{"formula": "clean bixbyite In2O3(111) surface", "case": "surface O atom (bonded to 3 In; level with the surface's top heavy atom; one of 3 alike)", "xc": "r2SCAN+rVV10", "shortest O–In bond length [Å]": 2.11, "largest bond length d(O–In) [Å]": 2.15}